Simulation summary

NbMo5Pt2 (P-4m2) was studied in PET-OMat-S (machine-learned potential), where its formation enthalpy equals -0.17 eV atom⁻¹.

Within PET-OMat-S (machine-learned potential), TiAgAl2 (I-4m2) is found to have a formation enthalpy of -0.17 eV atom⁻¹.

NbRuRhAl (P4mm) was studied in PBE (remark: doubtful: it includes the strain energy of another functional's geometry), where its formation enthalpy equals -0.61 eV atom⁻¹.

In the lab, CaSi2 (C12, R-3m) shows a formation enthalpy of -151 kJ/mol (298 K). Within PBE, calcium disilicide (I41/amd) is found to have a formation enthalpy of -0.36 eV atom⁻¹.

Experiment gives SnAu5 (ζ′, hcp, R32) a formation enthalpy of -0.0601 eV/atom. SnAu5 (F-43m) was studied in PBE+D3(BJ) (remark: doubtful: it includes the strain energy of another functional's geometry), where its formation enthalpy equals 0.08 eV atom⁻¹.

sodium plumbite (I4/mmm) was studied in PBE (remark: doubtful: it includes the strain energy of another functional's geometry), where its formation enthalpy equals -0.97 eV atom⁻¹.

GaAl2Sb2As (I-4m2) was studied in r2SCAN (remark: doubtful: it includes the strain energy of another functional's geometry), where its formation enthalpy equals -0.35 eV atom⁻¹.

L12 AuPd3 (Pm-3m) was studied in PET-OMAD-S (machine-learned potential), where its formation enthalpy equals -0.05 eV atom⁻¹.